tetragonal Sr2AgZn (space group P4/mmm, No. 123) / SevenNet-l3i5 (machine-learned potential) (remark: without LO-TO splitting) / highest-frequency Γ mode without LO–TO splitting: 96 cm^-1
orthorhombic TaNbMnB4 (space group Imm2, No. 44) / MACE-MPA-0 (machine-learned potential) (remark: without LO-TO splitting) / highest-frequency Γ mode without LO–TO splitting: 734 cm^-1